Simulation summary

Task: estimate the PBE+U result for Ca₂MnMoO₆ (space group R3̄m).
Answer: total magnetic moment per atom 0.00 Bohr magnetons per atom

Q: What does DFT (r2SCAN) give for a sheet of PbZrBr6 (-3% biaxial strain in its plane)?
A: The calculated band gap is 2.99 eV.